Calculations on PdTc3 in P6_3/mmc, No. 194 (pair: Pd Tc) with PET-MAD scaled to r2SCAN, in a cluster expansion on structures that the potential relaxed and DFT didn't yield an order–disorder transition temperature from an MLIP-based cluster expansion scaled to DFT of 1782 K, an onset temperature of the fully disordered phase (DFT-scaled ML-potential cluster expansion) of 1836 K, a proportion of anti-site defects at 1000 K (MLIP-based CE, DFT-scaled) of 0.3 % and an ordering energy from an MLIP-based cluster expansion, scaled to DFT of 87 meV/atom.